At the HSE06 hybrid DFT level, Na5RbAs2 (#71) ((010) plane strained biaxially by +1%) shows a volume of 32.6 Å³/atom.

According to HSE06 hybrid DFT, TlIBr6 (#2) (lattice parameters set to KIBr6 values) has a calculated smallest direct gap of 2.699 eV.

At the PET-OMAD-S (machine-learned potential) level, ScNaO2 (#194) shows a shear modulus (Hill average) of 64.16 GPa, a Young's modulus (Hill average) of 159.5 GPa, an elastic constant C11 of 265.8 GPa, an elastic constant C12 of 65.23 GPa, an elastic constant C13 of 26.08 GPa and an elastic constant C33 of 188.3 GPa.

At the PBEsol+SOC level, URe2 (Fd-3m) (remark: doubtful) shows a density of states within about 0.2 eV of the Fermi level of 2.124 states/eV per atom, a largest spin moment on one atom of 0.085 μB and a largest orbital moment on one atom, in size of 0.094 μB.

According to r2SCAN meta-GGA, In2STe2 (Imm2) has a lattice constant a of 4.392 Å, a lattice constant b of 12.79 Å, a lattice constant c of 6.053 Å, a density of 5.047 g/cm³ and a mean distance to the nearest neighbour of 2.582 Å.

According to GGA-PBEsol, Sb3N5 (#15) (remark: without LO-TO splitting) has a highest zone-center phonon frequency of 1081 cm-1.

At the GGA-PBEsol level, BiAgCa (#194) shows a calculated band gap of 0.00 eV.

According to HSE06 hybrid DFT, Mo2W6Nb3 (#12) (lattice parameters set to V3W6Mo2 values) has a calculated band gap of 0.00 eV.